Relaxed structures from a DFT study of Mo on Ge's site in Ge4Se3S (P-1)

They can include metastable forms and reference structures, such as a clean host or a free molecule. Learned potentials proposed many of the starting structures, and made any amorphous part.

A periodic cell (Ge31MoS8Se24, charge -1, atomic moments summing to 0.9 μB), relaxed in r2SCAN+rVV10:
64
Lattice="-11.7588 0.0165 -0.0215 3.5389 -2.9523 -10.8487 -3.7098 -11.5476 0.0072" pbc="T T T"
Ge -6.97 -7.719 -9.591
Ge -5.801 -13.468 -9.55
Ge -4.47 -4.844 -9.49
Ge -11.762 -13.193 -9.38
Ge -1.008 -7.738 -9.397
Ge 1.425 -4.756 -9.402
Se -8.322 -13.851 -9.316
Se -5.855 -10.944 -9.271
Ge -9.484 -10.603 -9.3
Ge -3.298 -10.627 -9.317
Se -6.997 -5.175 -9.297
Se -3.525 -8.078 -9.237
Se -9.467 -8.048 -9.19
Se -1.087 -5.167 -9.205
Se -2.475 -13.763 -9.136
Se -0.123 -10.835 -8.461
S -8.728 -11.007 -7.058
Se -6.499 -8.048 -7.097
S -4.051 -5.156 -7.115
S -9.872 -5.117 -7.078
Se -7.509 -2.318 -7.021
Se -1.742 -2.237 -7.049
S -3.103 -10.875 -6.882
Se -0.663 -7.892 -6.855
Ge -6.368 -10.593 -6.775
Ge -3.994 -7.581 -6.777
Ge -7.471 -4.831 -6.784
Ge -4.974 -1.874 -6.816
Ge -9.906 -7.522 -6.684
Ge -1.673 -4.763 -6.72
Ge -2.951 -13.26 -6.633
Mo -0.897 -10.269 -5.9
Ge -12.468 -12.409 -4.353
Ge -10.629 -10.083 -4.447
Ge -4.536 -9.71 -4.221
Ge -7.959 -7.016 -4.234
Ge -2.056 -6.819 -4.227
Ge -5.457 -3.981 -4.164
Ge 0.463 -3.883 -4.188
Ge -3.118 -1.162 -4.161
S -2.1 -9.294 -3.984
Se -4.324 -12.252 -3.861
S -7.919 -9.378 -3.928
Se -5.41 -6.521 -3.891
Se -11.288 -6.42 -3.888
S -8.942 -3.454 -3.932
Se -10.034 -12.411 -3.816
S -3.063 -3.585 -3.825
Se -10.855 -9.385 -1.942
Se -9.419 -0.586 -1.884
Se -4.923 -9.365 -1.699
Se -2.504 -6.46 -1.689
Se -8.394 -6.438 -1.728
Se -5.961 -3.645 -1.66
Se -11.846 -3.544 -1.696
Se -3.517 -0.665 -1.657
Ge -13.311 -9.639 -1.565
Ge -7.488 -9.643 -1.588
Ge -8.523 -3.879 -1.58
Ge -2.614 -3.913 -1.457
Ge -10.874 -6.881 -1.422
Ge -5.017 -6.838 -1.402
Ge -0.138 -1.022 -1.39
Ge -5.996 -1.115 -1.289

A periodic cell (Ge31MoS8Se24, charge -1, atomic moments summing to 2.4 μB), relaxed in r2SCAN+rVV10:
64
Lattice="-11.7588 0.0165 -0.0215 3.5389 -2.9523 -10.8487 -3.7098 -11.5476 0.0072" pbc="T T T"
Ge -5.858 -13.477 -9.578
Ge -6.999 -7.72 -9.582
Ge -4.507 -4.864 -9.488
Ge -11.787 -13.239 -9.382
Ge -3.416 -10.626 -9.381
Ge -1.045 -7.745 -9.432
Ge 1.397 -4.779 -9.399
Se -8.365 -13.869 -9.326
Se -5.979 -10.95 -9.315
Ge -9.52 -10.609 -9.298
Se -7.029 -5.184 -9.27
Se -9.487 -8.067 -9.162
Se -3.565 -8.074 -9.249
Se -1.12 -5.179 -9.216
Se -2.497 -13.791 -9.14
Se -0.17 -10.873 -8.493
Se -6.511 -8.067 -7.085
S -4.076 -5.173 -7.117
S -9.912 -5.122 -7.066
Se -1.807 -2.257 -7.073
S -8.78 -11.014 -7.044
S -3.227 -10.894 -6.98
Se -7.548 -2.324 -7.002
Se -0.685 -7.918 -6.887
Ge -6.388 -10.622 -6.803
Ge -4.006 -7.597 -6.77
Ge -7.514 -4.835 -6.752
Ge -5.012 -1.892 -6.81
Ge -1.701 -4.777 -6.731
Ge -3.029 -13.246 -6.643
Ge -9.926 -7.53 -6.633
Mo -1.003 -10.299 -5.943
Ge -10.508 -9.967 -4.597
Ge -12.478 -12.416 -4.31
Ge -7.791 -7.112 -4.225
Ge -2.021 -6.814 -4.22
Ge -5.449 -3.953 -4.155
Ge 0.445 -3.865 -4.185
Ge -4.662 -9.634 -4.111
Ge -3.141 -1.137 -4.128
Se -10.039 -12.392 -3.898
Se -4.356 -12.191 -3.864
S -2.07 -9.267 -3.941
Se -5.318 -6.489 -3.855
Se -11.259 -6.398 -3.92
S -8.962 -3.446 -3.934
S -7.499 -9.435 -3.831
S -3.068 -3.565 -3.812
Se -10.746 -9.38 -2.012
Se -9.409 -0.591 -1.873
Se -8.342 -6.456 -1.753
Se -2.435 -6.432 -1.668
Se -5.972 -3.606 -1.663
Se -11.839 -3.511 -1.69
Ge -13.206 -9.627 -1.567
Se -4.767 -9.347 -1.561
Ge -8.522 -3.903 -1.588
Se -3.511 -0.686 -1.624
Ge -7.337 -9.653 -1.488
Ge -10.817 -6.902 -1.462
Ge -4.93 -6.81 -1.353
Ge -2.595 -3.893 -1.446
Ge -6.016 -1.062 -1.36
Ge -0.148 -0.991 -1.404

A periodic cell (Ge31MoS8Se24, charge +1, atomic moments summing to 2.5 μB), relaxed in r2SCAN+rVV10:
64
Lattice="-11.7588 0.0165 -0.0215 3.5389 -2.9523 -10.8487 -3.7098 -11.5476 0.0072" pbc="T T T"
Ge -6.967 -7.67 -9.575
Ge -5.809 -13.445 -9.532
Ge -4.483 -4.818 -9.467
Ge -11.76 -13.227 -9.406
Ge -1.038 -7.727 -9.433
Ge 1.396 -4.782 -9.421
Se -8.32 -13.822 -9.294
Ge -9.468 -10.569 -9.32
Ge -3.349 -10.584 -9.322
Se -7.013 -5.132 -9.275
Se -2.476 -13.775 -9.176
Se -5.895 -10.922 -9.239
Se -3.547 -8.055 -9.222
Se -9.474 -8.024 -9.22
Se -1.116 -5.17 -9.199
Se -0.123 -10.846 -8.548
Se -6.534 -8.016 -7.073
S -9.895 -5.115 -7.084
S -4.073 -5.134 -7.09
S -8.771 -10.956 -7.043
Se -7.536 -2.282 -7.017
Se -1.735 -2.237 -7.03
S -3.051 -10.902 -6.874
Se -0.658 -7.925 -6.879
Ge -6.413 -10.555 -6.755
Ge -7.486 -4.802 -6.774
Ge -5.01 -1.84 -6.805
Ge -2.941 -13.356 -6.686
Ge -4.034 -7.553 -6.747
Ge -9.863 -7.504 -6.733
Ge -1.69 -4.768 -6.713
Mo -0.853 -10.319 -6.004
Ge -4.438 -9.813 -4.297
Ge -12.579 -12.598 -4.191
Ge -10.312 -9.859 -4.204
Ge -7.985 -6.909 -4.227
Ge -2.027 -6.843 -4.242
Ge -5.451 -3.984 -4.172
Ge 0.403 -3.882 -4.181
Ge -3.103 -1.219 -4.196
S -1.997 -9.348 -3.971
Se -4.302 -12.32 -3.851
S -7.994 -9.352 -3.913
Se -5.448 -6.522 -3.888
Se -11.284 -6.421 -3.876
S -8.954 -3.42 -3.914
Se -10.111 -12.321 -3.794
S -3.056 -3.622 -3.817
Se -4.922 -9.389 -1.77
Se -10.813 -9.331 -1.787
Se -9.437 -0.64 -1.772
Se -2.506 -6.516 -1.697
Se -8.402 -6.39 -1.721
Se -11.853 -3.568 -1.688
Se -5.961 -3.625 -1.666
Se -3.521 -0.693 -1.679
Ge -13.3 -9.675 -1.542
Ge -7.438 -9.711 -1.507
Ge -8.499 -3.854 -1.503
Ge -5.016 -6.873 -1.405
Ge -10.889 -6.786 -1.388
Ge -2.616 -3.972 -1.438
Ge -0.19 -1.048 -1.35
Ge -5.991 -1.116 -1.267

A periodic cell (Ge31MoS8Se24, charge +3, atomic moments summing to 0.9 μB), relaxed in r2SCAN+rVV10:
64
Lattice="-11.7588 0.0165 -0.0215 3.5389 -2.9523 -10.8487 -3.7098 -11.5476 0.0072" pbc="T T T"
Se 0.036 -11.081 -9.713
Ge -6.928 -7.575 -9.652
Ge -11.784 -13.806 -9.562
Ge -1.101 -7.767 -9.478
Ge -5.918 -13.235 -9.445
Ge -9.018 -10.552 -9.396
Ge -3.603 -10.524 -9.359
Ge 1.352 -5.032 -9.435
Ge -4.5 -4.661 -9.408
Se -2.481 -14.039 -9.287
Se -9.385 -8.074 -9.336
Se -1.145 -5.27 -9.15
Se -7.057 -4.999 -9.187
Se -8.4 -13.679 -9.138
Se -3.572 -8.044 -9.115
Se -6.067 -10.77 -8.823
Mo -11.888 -10.984 -7.437
S -2.508 -11.171 -7.125
Se -0.469 -8.485 -7.065
S -9.939 -5.338 -7.067
Se -7.741 -1.968 -7.055
S -9.428 -10.826 -7.046
Se -6.565 -7.696 -7.017
S -4.037 -5.01 -7.039
Se -1.654 -2.2 -7.019
Ge -9.806 -7.754 -6.809
Ge 0.882 -1.999 -6.785
Ge -7.607 -5.052 -6.656
Ge -1.65 -4.716 -6.667
Ge -8.928 -13.206 -6.648
Ge -4.02 -7.364 -6.603
Ge -6.557 -10.028 -5.914
Ge -2.034 -6.916 -4.199
Ge -11.296 -3.95 -4.155
Ge -4.36 -9.793 -4.14
Ge -10.375 -9.692 -4.114
Ge -7.997 -6.781 -4.095
Ge -5.483 -3.829 -4.131
Ge -9.026 -1.168 -4.107
Ge -3.137 -1.117 -4.138
S -2.029 -9.35 -3.896
S -7.936 -9.249 -3.868
Se -5.455 -6.402 -3.93
Se -4.308 -12.271 -3.843
Se -10.204 -12.237 -3.808
Se -11.283 -6.5 -3.825
S -8.911 -3.572 -3.787
S -3.073 -3.504 -3.844
Se -4.948 -9.311 -1.768
Se -2.517 -6.4 -1.741
Se -11.855 -3.533 -1.655
Se -3.548 -0.643 -1.655
Se -10.799 -9.355 -1.633
Se -8.377 -6.446 -1.597
Se -5.949 -3.568 -1.607
Se -9.421 -0.649 -1.635
Ge -13.345 -9.66 -1.517
Ge -7.419 -9.681 -1.451
Ge -5.027 -6.741 -1.47
Ge -2.634 -3.868 -1.47
Ge -8.477 -3.88 -1.411
Ge -0.147 -1.034 -1.35
Ge -10.885 -6.835 -1.339
Ge -6.044 -1.03 -1.305

A periodic cell (Ge31MoS8Se24, charge +4), relaxed in r2SCAN+rVV10 with forces of up to 0.11 eV/Å left:
64
Lattice="-11.7588 0.0165 -0.0215 3.5389 -2.9523 -10.8487 -3.7098 -11.5476 0.0072" pbc="T T T"
Ge -3.569 -10.492 -9.576
Ge -1.1 -7.723 -9.466
Ge -6.978 -7.587 -9.509
Ge -11.687 -13.383 -9.379
Ge -5.928 -13.374 -9.407
Ge -9.343 -10.576 -9.353
Ge 1.402 -4.878 -9.383
Ge -4.473 -4.706 -9.284
Se -6.052 -10.859 -9.161
Se -9.475 -8.028 -9.187
Se -3.627 -7.979 -9.232
Se -1.13 -5.171 -9.207
Se -7.015 -5.027 -9.197
Se -2.393 -13.849 -9.117
Se -0.12 -10.916 -9.02
Se -8.337 -13.768 -8.773
S -3.134 -10.86 -7.165
Se -6.564 -7.887 -6.993
S -9.96 -5.184 -7.042
S -3.987 -5.183 -6.957
S -8.921 -10.767 -6.948
Se -0.712 -8.068 -6.924
Se -1.527 -2.271 -6.916
Ge -2.843 -13.158 -6.785
Se -7.683 -2.179 -6.763
Ge -9.914 -7.616 -6.685
Ge -4.015 -7.608 -6.702
Ge -1.559 -4.877 -6.714
Ge -7.601 -4.839 -6.721
Ge -0.838 -10.561 -6.631
Ge -6.525 -10.416 -6.647
Ge -8.914 -13.058 -6.27
Mo -9.118 -1.356 -4.631
Ge -2.937 -1.369 -4.528
Ge -5.311 -4.118 -4.408
Ge -7.923 -6.918 -4.19
Se -10.42 -12.165 -4.053
Ge -4.256 -9.741 -4.109
Ge -10.278 -9.553 -4.121
Ge 0.102 -4.048 -4.071
Se -3.71 -12.327 -4.015
Ge -2.124 -6.874 -4.022
S -9.185 -3.5 -3.981
Se -5.402 -6.593 -3.86
S -7.9 -9.3 -3.827
Se -11.37 -6.486 -3.779
S -2.985 -3.673 -3.844
S -1.952 -9.251 -3.738
Se -9.219 -0.737 -2.075
Se -3.551 -0.734 -2.005
Se -6.031 -3.578 -1.894
Se -8.394 -6.369 -1.678
Se -4.868 -9.445 -1.624
Se -10.727 -9.333 -1.609
Ge -8.475 -3.873 -1.628
Se -11.86 -3.577 -1.593
Ge -6.039 -1.084 -1.555
Ge -13.21 -9.775 -1.454
Ge -7.389 -9.796 -1.494
Se -2.522 -6.45 -1.517
Ge 0.055 -1.068 -1.455
Ge -2.653 -3.888 -1.38
Ge -5.012 -6.884 -1.336
Ge -10.883 -6.787 -1.281

A periodic cell (Ge31MoS8Se24, charge +2, atomic moments summing to 1.8 μB), relaxed in r2SCAN+rVV10 with forces of up to 0.19 eV/Å left:
64
Lattice="-11.7588 0.0165 -0.0215 3.5389 -2.9523 -10.8487 -3.7098 -11.5476 0.0072" pbc="T T T"
Ge -3.569 -10.491 -9.597
Ge -5.93 -13.395 -9.473
Ge -1.097 -7.73 -9.49
Ge -6.975 -7.589 -9.507
Ge -11.698 -13.419 -9.381
Ge -9.336 -10.575 -9.365
Ge 1.404 -4.885 -9.37
Ge -4.492 -4.727 -9.334
Se -6.058 -10.882 -9.193
Se -9.478 -8.024 -9.201
Se -3.623 -7.984 -9.233
Se -1.115 -5.196 -9.198
Se -2.416 -13.849 -9.118
Se -7.019 -5.052 -9.125
Se -0.108 -10.944 -9.024
Se -8.366 -13.767 -8.937
S -3.145 -10.854 -7.176
S -8.916 -10.802 -6.982
Se -6.543 -7.932 -7.002
S -9.984 -5.192 -7.029
S -4.007 -5.154 -7
Se -0.688 -8.059 -6.942
Se -1.587 -2.243 -6.935
Ge -2.897 -13.16 -6.786
Se -7.681 -2.204 -6.804
Ge -6.516 -10.453 -6.67
Ge -9.897 -7.627 -6.693
Ge -4.009 -7.57 -6.696
Ge -1.592 -4.842 -6.695
Ge -0.844 -10.543 -6.639
Ge -7.63 -4.82 -6.601
Ge -8.863 -13.145 -6.378
Mo -9.12 -1.256 -4.683
Ge -2.896 -1.313 -4.396
Ge -7.921 -6.923 -4.182
Ge -5.384 -4.029 -4.229
Ge -4.305 -9.724 -4.105
Ge -10.284 -9.616 -4.147
Ge -2.08 -6.859 -4.071
Ge 0.283 -4.009 -4.092
Se -3.898 -12.308 -3.952
Se -10.326 -12.224 -4.033
Se -5.396 -6.557 -3.856
S -9.071 -3.549 -3.947
S -7.891 -9.328 -3.85
S -1.98 -9.261 -3.774
Se -11.323 -6.492 -3.813
S -2.997 -3.659 -3.827
Se -9.256 -0.724 -2.072
Se -3.505 -0.714 -1.886
Se -5.993 -3.568 -1.765
Se -8.393 -6.387 -1.687
Se -4.887 -9.412 -1.627
Se -10.757 -9.344 -1.634
Se -2.508 -6.462 -1.566
Se -11.836 -3.578 -1.611
Ge -13.24 -9.783 -1.485
Ge -7.412 -9.764 -1.502
Ge -8.522 -3.844 -1.531
Ge -6.026 -1.066 -1.506
Ge -2.626 -3.895 -1.405
Ge 0.043 -1.075 -1.395
Ge -5.011 -6.861 -1.347
Ge -10.877 -6.803 -1.316

A periodic cell (Ge31MoS8Se24, atomic moments summing to 1.7 μB), relaxed in r2SCAN+rVV10:
64
Lattice="-11.7588 0.0165 -0.0215 3.5389 -2.9523 -10.8487 -3.7098 -11.5476 0.0072" pbc="T T T"
Ge -11.767 -13.409 -9.488
Ge -5.831 -13.437 -9.451
Ge -3.512 -10.513 -9.481
Ge -6.956 -7.642 -9.534
Ge -9.362 -10.596 -9.384
Ge -1.056 -7.718 -9.436
Ge -4.478 -4.791 -9.383
Ge 1.392 -4.804 -9.354
Se -8.336 -13.806 -9.152
Se -6.016 -10.904 -9.22
Se -9.463 -8.05 -9.201
Se -3.588 -7.986 -9.222
Se -1.116 -5.18 -9.15
Se -7.01 -5.113 -9.192
Se -2.444 -13.809 -8.992
Se -0.125 -10.957 -8.979
S -3.167 -10.818 -7.071
S -8.863 -10.898 -7.03
Se -6.535 -7.979 -7.026
S -9.933 -5.212 -7.027
S -4.03 -5.131 -7.022
Se -7.531 -2.295 -6.962
Se -0.678 -8.127 -6.911
Se -1.65 -2.204 -6.934
Ge -6.472 -10.512 -6.711
Ge -9.909 -7.643 -6.682
Ge -4.005 -7.548 -6.711
Ge -7.55 -4.873 -6.66
Ge -1.631 -4.761 -6.657
Ge -8.704 -13.3 -6.62
Ge -2.839 -13.147 -6.55
Ge -0.845 -10.706 -6.538
Mo -8.782 -1.322 -4.901
Ge -10.211 -9.757 -4.195
Ge -11.257 -3.975 -4.248
Ge -4.483 -9.645 -4.059
Ge -7.911 -6.914 -4.146
Ge -2.085 -6.863 -4.111
Ge -5.443 -3.929 -4.113
Ge -3.182 -1.113 -4.102
Se -10.136 -12.277 -3.986
S -8.904 -3.608 -3.987
Se -4.403 -12.195 -3.855
Se -11.309 -6.514 -3.859
S -7.84 -9.317 -3.795
S -2.087 -9.257 -3.817
Se -5.395 -6.477 -3.814
S -3.069 -3.536 -3.763
Se -9.395 -0.697 -2.328
Se -10.78 -9.386 -1.704
Se -8.407 -6.398 -1.669
Se -11.8 -3.57 -1.735
Ge -13.283 -9.835 -1.569
Se -2.506 -6.418 -1.603
Ge -8.522 -3.831 -1.574
Se -5.982 -3.562 -1.647
Se -3.619 -0.639 -1.616
Se -4.93 -9.328 -1.55
Ge 0 -1.057 -1.468
Ge -7.466 -9.654 -1.415
Ge -10.898 -6.849 -1.373
Ge -2.568 -3.87 -1.405
Ge -6.152 -1.031 -1.45
Ge -5.011 -6.787 -1.308

A periodic cell (Ge31MoS8Se24, charge -2), relaxed in r2SCAN+rVV10 with forces of up to 0.25 eV/Å left:
64
Lattice="-11.7588 0.0165 -0.0215 3.5389 -2.9523 -10.8487 -3.7098 -11.5476 0.0072" pbc="T T T"
Ge -6.95 -7.697 -9.51
Ge -5.775 -13.498 -9.414
Ge -11.715 -13.437 -9.371
Ge -9.38 -10.62 -9.359
Ge -3.458 -10.554 -9.432
Ge -1.022 -7.707 -9.381
Ge -4.461 -4.836 -9.395
Ge 1.396 -4.74 -9.342
Se -8.318 -13.844 -9.195
Se -5.981 -10.945 -9.24
Se -9.457 -8.068 -9.178
Se -3.568 -8.001 -9.22
Se -6.999 -5.164 -9.207
Se -1.115 -5.151 -9.159
Se -2.404 -13.777 -8.92
Se -0.103 -10.993 -8.903
S -3.181 -10.802 -7.053
S -8.817 -10.959 -7.034
Se -6.501 -8.049 -7.02
S -9.919 -5.191 -7.03
S -4.044 -5.153 -7.034
Se -0.667 -8.076 -6.902
Se -7.473 -2.348 -6.856
Se -1.66 -2.225 -6.929
Ge -6.43 -10.591 -6.743
Ge -9.95 -7.611 -6.665
Ge -3.979 -7.579 -6.722
Ge -7.51 -4.909 -6.674
Ge -1.631 -4.742 -6.667
Ge -4.916 -1.831 -6.685
Ge -2.672 -13.086 -6.409
Ge -0.87 -10.892 -6.376
Mo -12.46 -12.865 -4.922
Ge -11.224 -3.939 -4.29
Ge -10.235 -9.784 -4.217
Ge -7.936 -6.896 -4.173
Ge -6.974 -12.596 -4.083
Ge -2.118 -6.823 -4.096
Ge -5.487 -3.876 -4.075
Se -10.103 -12.29 -3.975
Ge -4.527 -9.605 -4.033
S -8.864 -3.661 -4.035
Se -11.345 -6.505 -3.859
Se -4.493 -12.145 -3.821
S -7.852 -9.299 -3.783
S -2.129 -9.198 -3.785
Se -5.429 -6.438 -3.8
S -3.111 -3.476 -3.741
Se -9.423 -0.706 -2.414
Se -11.82 -3.536 -1.768
Se -10.798 -9.384 -1.728
Se -8.434 -6.388 -1.674
Ge -13.309 -9.865 -1.582
Se -2.527 -6.355 -1.583
Ge -8.584 -3.819 -1.615
Se -6.033 -3.516 -1.622
Se -3.683 -0.59 -1.588
Se -4.953 -9.282 -1.53
Ge -0.013 -1.022 -1.474
Ge -7.495 -9.602 -1.403
Ge -10.921 -6.848 -1.383
Ge -2.582 -3.809 -1.396
Ge -6.22 -0.965 -1.431
Ge -5.038 -6.74 -1.298

A periodic cell (Ge31MoS8Se24, charge -1, atomic moments summing to 0.9 μB), relaxed in r2SCAN+rVV10 with forces of up to 0.14 eV/Å left:
64
Lattice="-11.7588 0.0165 -0.0215 3.5389 -2.9523 -10.8487 -3.7098 -11.5476 0.0072" pbc="T T T"
Ge -3.489 -10.52 -9.465
Ge -6.954 -7.673 -9.515
Ge -5.773 -13.469 -9.406
Ge -11.746 -13.438 -9.446
Ge -9.375 -10.615 -9.369
Ge -1.043 -7.713 -9.402
Ge -4.462 -4.817 -9.381
Ge 1.393 -4.759 -9.351
Se -8.302 -13.826 -9.171
Se -5.998 -10.923 -9.221
Se -9.457 -8.067 -9.194
Se -3.581 -7.984 -9.215
Se -7.002 -5.139 -9.2
Se -1.116 -5.164 -9.142
Se -2.411 -13.79 -8.936
Se -0.12 -10.988 -8.941
S -3.188 -10.794 -7.066
S -8.837 -10.938 -7.031
Se -6.523 -8.002 -7.014
S -9.924 -5.216 -7.035
S -4.043 -5.135 -7.017
Se -0.668 -8.118 -6.898
Se -7.466 -2.309 -6.928
Se -1.621 -2.206 -6.908
Ge -6.456 -10.544 -6.72
Ge -9.919 -7.64 -6.676
Ge -3.994 -7.554 -6.706
Ge -7.531 -4.879 -6.673
Ge -4.924 -1.805 -6.661
Ge -1.63 -4.739 -6.648
Ge -0.894 -10.783 -6.483
Ge -2.709 -13.074 -6.428
Mo -8.756 -1.339 -4.949
Ge -11.26 -3.965 -4.262
Ge -10.219 -9.775 -4.19
Ge -6.963 -12.614 -4.057
Ge -7.926 -6.915 -4.14
Ge -2.102 -6.85 -4.099
Ge -5.476 -3.897 -4.088
Se -10.119 -12.287 -3.957
Ge -4.515 -9.624 -4.046
S -8.902 -3.633 -4.019
Se -11.329 -6.51 -3.851
Se -4.482 -12.161 -3.825
S -7.844 -9.316 -3.773
S -2.106 -9.236 -3.806
Se -5.414 -6.454 -3.799
S -3.107 -3.497 -3.742
Se -9.419 -0.709 -2.38
Se -10.784 -9.389 -1.707
Se -8.425 -6.394 -1.663
Se -11.82 -3.552 -1.749
Ge -13.295 -9.861 -1.582
Se -2.516 -6.384 -1.591
Ge -8.553 -3.82 -1.606
Se -6.013 -3.534 -1.629
Se -3.676 -0.613 -1.574
Se -4.936 -9.301 -1.54
Ge -0.021 -1.032 -1.472
Ge -7.477 -9.626 -1.39
Ge -10.914 -6.853 -1.372
Ge -2.58 -3.835 -1.394
Ge -6.211 -0.994 -1.417
Ge -5.022 -6.761 -1.295

A periodic cell (Ge31MoS8Se24, charge +1, atomic moments summing to 2.5 μB), relaxed in r2SCAN+rVV10 with forces of up to 0.16 eV/Å left:
64
Lattice="-11.7588 0.0165 -0.0215 3.5389 -2.9523 -10.8487 -3.7098 -11.5476 0.0072" pbc="T T T"
Ge -11.765 -13.429 -9.502
Ge -5.845 -13.422 -9.472
Ge -3.518 -10.509 -9.513
Ge -6.952 -7.634 -9.54
Ge -9.332 -10.6 -9.395
Ge -1.068 -7.742 -9.447
Ge 1.401 -4.853 -9.364
Ge -4.467 -4.779 -9.374
Se -6.01 -10.898 -9.202
Se -9.459 -8.053 -9.219
Se -3.593 -7.995 -9.203
Se -6.999 -5.103 -9.195
Se -8.336 -13.798 -9.134
Se -2.458 -13.843 -9.054
Se -1.106 -5.213 -9.141
Se -0.107 -10.962 -9.025
S -3.127 -10.86 -7.098
S -8.88 -10.883 -7.031
Se -6.531 -7.955 -7.026
S -9.929 -5.225 -7.034
S -4.027 -5.131 -7.014
Se -7.557 -2.282 -6.967
Se -0.644 -8.114 -6.905
Se -1.654 -2.224 -6.943
Ge -2.929 -13.192 -6.658
Ge -6.496 -10.486 -6.69
Ge -9.85 -7.654 -6.701
Ge -4.008 -7.548 -6.687
Ge -7.55 -4.871 -6.673
Ge -1.628 -4.786 -6.655
Ge -8.742 -13.282 -6.603
Ge -0.811 -10.608 -6.628
Mo -8.781 -1.333 -4.836
Ge -10.224 -9.67 -4.161
Ge -7.91 -6.916 -4.153
Ge 0.413 -4.007 -4.17
Ge -4.465 -9.659 -4.05
Ge -2.095 -6.856 -4.097
Ge -5.414 -3.947 -4.129
Ge -3.172 -1.112 -4.099
Se -10.133 -12.252 -3.991
S -8.92 -3.615 -3.977
Se -4.398 -12.22 -3.853
S -7.851 -9.324 -3.796
S -2.068 -9.254 -3.808
Se -11.311 -6.504 -3.844
Se -5.395 -6.495 -3.821
S -3.048 -3.531 -3.762
Se -9.387 -0.71 -2.297
Se -10.778 -9.365 -1.68
Se -8.384 -6.391 -1.67
Se -11.809 -3.564 -1.699
Se -5.997 -3.543 -1.662
Ge -13.283 -9.829 -1.558
Se -4.933 -9.328 -1.552
Se -2.492 -6.435 -1.588
Se -3.627 -0.646 -1.618
Ge -8.525 -3.831 -1.543
Ge -0.014 -1.052 -1.455
Ge -7.467 -9.661 -1.413
Ge -2.583 -3.889 -1.397
Ge -6.158 -1.022 -1.433
Ge -10.876 -6.82 -1.349
Ge -5.004 -6.783 -1.316

A periodic cell (Ge31MoS8Se24, charge +3, atomic moments summing to 1 μB), relaxed in r2SCAN+rVV10:
64
Lattice="-11.7588 0.0165 -0.0215 3.5389 -2.9523 -10.8487 -3.7098 -11.5476 0.0072" pbc="T T T"
Ge -3.555 -10.497 -9.598
Ge -1.099 -7.724 -9.493
Ge -6.974 -7.587 -9.509
Ge -11.688 -13.405 -9.375
Ge -5.925 -13.403 -9.449
Ge -9.319 -10.573 -9.368
Ge 1.406 -4.872 -9.38
Se -3.618 -7.988 -9.256
Ge -4.502 -4.719 -9.324
Se -6.034 -10.886 -9.196
Se -9.468 -8.026 -9.184
Se -1.123 -5.185 -9.222
Se -2.392 -13.845 -9.111
Se -7.023 -5.048 -9.142
Se -0.093 -10.935 -9.021
Se -8.344 -13.781 -8.869
S -3.135 -10.859 -7.182
S -8.888 -10.795 -6.972
Se -6.526 -7.942 -7.008
S -9.996 -5.18 -7.034
S -3.979 -5.182 -7.003
Se -0.704 -8.07 -6.941
Se -1.569 -2.282 -6.927
Ge -2.885 -13.168 -6.783
Se -7.696 -2.192 -6.774
Ge -6.487 -10.458 -6.675
Ge -9.911 -7.606 -6.682
Ge -3.988 -7.596 -6.718
Ge -1.566 -4.884 -6.719
Ge -0.831 -10.557 -6.644
Ge -7.638 -4.817 -6.627
Ge -8.887 -13.104 -6.304
Mo -12.825 -12.791 -4.679
Ge -2.889 -1.338 -4.44
Ge -5.36 -4.06 -4.298
Ge -7.921 -6.917 -4.188
Ge -4.294 -9.722 -4.091
Ge -10.272 -9.589 -4.138
Ge -2.085 -6.883 -4.053
Ge 0.26 -4.011 -4.062
Se -3.886 -12.301 -3.965
Se -10.371 -12.171 -4.049
S -9.109 -3.531 -3.973
S -7.885 -9.309 -3.822
S -1.969 -9.269 -3.754
Se -5.404 -6.56 -3.833
Se -11.341 -6.495 -3.807
S -3.01 -3.653 -3.812
Se -9.29 -0.712 -2.082
Se -3.548 -0.717 -1.93
Se -6.032 -3.556 -1.832
Se -8.401 -6.376 -1.698
Se -4.883 -9.422 -1.598
Se -10.736 -9.347 -1.627
Ge -8.536 -3.835 -1.597
Se -11.866 -3.571 -1.583
Ge -6.06 -1.066 -1.557
Ge -13.223 -9.785 -1.458
Ge -7.401 -9.781 -1.49
Se -2.508 -6.463 -1.546
Ge -2.645 -3.904 -1.368
Ge 0.015 -1.063 -1.405
Ge -4.999 -6.878 -1.321
Ge -10.867 -6.802 -1.315
